{"formula": "α-quartz SiO2", "sg": "P3221", "case": "C on O's site next to interstitial Cu, in its lowest form at each charge", "xc": "DFT-HSE06", "remark": "not checked against measurements", "relaxation volume ΔV_rel of the -1 charge state, Fermi energy at the valence band edge [Å³]": 25.4, "V_rel (q = -1, E_F = CBM) [Å³]": 8.6, "dE_f/dε_∥ ((001) biaxial strain, tension positive, charge state -1, E_F = E_VBM) [meV/%]": -85, "strain derivative of the defect formation energy for uniaxial stress along [100] (tensile strain positive), charge state -1, E_F at the VBM, minimum over defect orientations [meV/%]": -48, "max ∂E_form/∂ε for [100] uniaxial stress, tension positive, maximum taken over orientations, charge state q = -1, ε_F = VBM [meV/%]": -35}